Simulation summary

Crystal	Space group	System	Theory	Remark	Result
monoclinic hafnium oxide	-	Sn-on-Hf substitution paired with interstitial O (Sn_Hf–O_i), charge +1, spin 1/2, about C1 symmetry, nucleus: O with 3 Hf at 2.03 to 2.11 Å, 4.65 Å from the atom with the most spin	PBEsol on HSE06 geometries	-	¹⁷O A_iso -3.10 MHz; ¹⁷O dipolar hyperfine coupling T (A∥ = a_iso + 2T) -4.09 MHz; ¹⁷O NQCC -0.56 MHz; Voronoi atomic spin population ρ 0.025 electrons
theta-alumina	C2/m	Mg-on-Al substitution (MgAl), charge 0, spin 1/2, on the Al site with 6 O at a mean 1.93 Å, about C1 symmetry, nucleus: O with 3 Al at 1.76 to 1.90 Å, 2.94 Å from the atom with the most spin	HSE06 hybrid DFT	HSE06, which gave the structure, may spread the hole too far	¹⁷O A_iso -6.17 MHz; ¹⁷O dipolar hyperfine coupling T (A∥ = a_iso + 2T) -6.61 MHz; ¹⁷O NQCC 2.45 MHz; asymmetry parameter of the electric-field-gradient (EFG) tensor 0.26; Voronoi atomic spin population ρ 0.036 electrons; s-projected spin magnetization within the atom's PAW sphere 0.001 electrons
monoclinic zirconia	-	Al-on-Zr substitution paired with a Ta-on-Zr substitution (AlZr–TaZr), charge +1, spin 1/2, about C1 symmetry, nucleus: O with 1 Al at 2.07 Å and 2 Zr at 2.31 to 2.36 Å, with the most spin	HSE06 hybrid DFT	a lower, rearranged state exists	¹⁷O A_iso -49.9 MHz; ¹⁷O dipolar hyperfine coupling T (A∥ = a_iso + 2T) -129 MHz; ¹⁷O NQCC -14.6 MHz; asymmetry parameter of the electric-field-gradient (EFG) tensor 0.25; Voronoi atomic spin population ρ 0.889 electrons; s-projected spin magnetization within the atom's PAW sphere 0.013 electrons